Simulation summary

Crystal & Space group & System & Theory & Result \\
\hline
HgZnS$_{2}$ & P3m1, no. 156 & - & PET-OMat-S+D3(BJ) (machine-learned potential) & elastic constant C44 21.43 GPa \\
AgIn$_{2}$ & P$\bar{3}$m1, no. 164 & - & GGA-PBE & formation energy 0.01 eV per atom \\
LiCuTi4S8 & F-43m & -1% uniaxial strain along [111] & GGA-PBE & lattice constant a 10.07 Å; density 3.376 g/cm³; mean distance to the nearest neighbour 2.332 Å; shortest distance from Cu to its first shell of neighbours 2.263 Å; longest distance from Cu to its first shell of neighbours 2.268 Å; mean transverse strain 0.311 % \\
AlBN$_{2}$ & P$\bar{6}$m2, no. 187 & - & r²SCAN+rVV10 & calculated band gap 2.85 eV \\